Simulation summary

According to r²SCAN+rVV10, tetragonal Sr-Cu-Zn compound SrCu₄Zn₈ (I4/mmm) has an elongation of the equilibrium shape of 1, a flatness of the equilibrium shape of 1.008, a share of the equilibrium shape on its main form of face of 27 %, a mean surface energy of the equilibrium shape of 1.28 J/m², a formation energy of a 5 nm particle of 0.007 eV per atom and a sphericity of the equilibrium shape of 0.97.